Computed values

Formula & Functional & Remark & Reaction enthalpy at 298 K [eV] \\
\hline
reaction of 5 Ti(C$_{6}$H$_{6}$)$_{2}$(g) with 6 SiH$_{3}$Cl(g) to give Ti$_{5}$Si$_{3}$(s), 10 C$_{6}$H$_{6}$(g), 3 SiH$_{2}$Cl$_{2}$(g) and 6 H$_{2}$(g) & ωB97M-V with measured sublimation enthalpies and rev-vdW-DF2's formation energy of the solid & this method missed its lab check & -11.03 \\
reaction MoH2Cp2(g) + 3 SiH3Cl(g) → MoSi2(s) + cyclo[CH(SiCl3)CHCHCHCH](g) + CpH(g) + 5 H2(g) & ωB97M(2) with measured sublimation enthalpies and rev-vdW-DF2's formation energy of the solid & the same calculation in ωB97M-V missed its lab check & -1.91 \\
reaction 1/2 [ScBr3]2(g) + 4 SiHCl3(g) → ScSi(s) + 3 SiBrCl3(g) + 1/2 H2(g) + 3 HCl(g) & ωB97M-V with measured sublimation enthalpies and rev-vdW-DF2's formation energy of the solid & this method missed its lab check & 3.52 \\